First-principles data

InSiP3 (Pnma, No. 62); r²SCAN; effective hole mass along the crystallographic c axis: 0.32 m0; a-axis hole mass mh,a: 0.80 m0; mh* along b: 1.4 m0
Na2LaYTe4 (P2/m); r²SCAN+rVV10 shifted to the HSE06 gap; n∞: 2.60; ε_inf: 6.74; RI at 589 nm: 2.94; static electronic birefringence: 0.153; birefringence (λ = 589 nm): 0.268; direct absorption onset at α = 1 μm⁻¹: 2.71 eV